1. dangling bond on an Al atom bonded to three N, near Si3N4/polar-Al0.25Ga0.75N interfaces, 0.7 Å into the Al0.25Ga0.75N from interface 1, the metal face, (0001), of Al0.25Ga0.75N against Si3N4, total charge 0, reaction: Al-H + H′2 → Al-H′ + HH′: RPBE (remark: one path at one site in one model; more than one step, with one saddle converged; not checked against measurements) energy of the transition state relative to the neutral passivated site alone and H2 in the gas 2.13 eV